First-principles data

We ran r2SCAN on grain boundary diffusion of W along the Σ7 (321)[-111] symmetric tilt boundary in fcc Ir (remark: this method missed its lab check) and found that its segregation energy from its most stable site in bulk Ir (negative if bound) is -0.01 eV.